| Compound | Space group | Case | Functional | Atomic volume [Å³/atom] |
|---|---|---|---|---|
| InGaN$_{2}$ | Pmn2$_{1}$ | biaxial ε$_{∥}$ = +1%, (001) plane | GGA-PBE | 14 |